First-principles data

We ran a search for surface states (r2SCAN) on BaAl4O7 (#31) (face: (1 0 0)) (remark: may differ on a face or cut of like energy) and found that its calculated total in-gap energy width of surface states is 1.27 eV, its calculated extent of occupied surface states into the band gap is 0.96 eV and its calculated extent of unoccupied surface states into the band gap is 0.31 eV.
We ran r2SCAN on Ti8Ta4Sn5C8 (P-6m2) and found that its total magnetic moment per atom is 0.00 μ_B/atom.